Calculated properties

crystal, system, theory, calculated E_gap [eV]
Pd4Au3, "(001) film, about 10 Å thick ({110} on the underlying cubic axes), with Ag for the outermost Pd", PBEsol, 0.00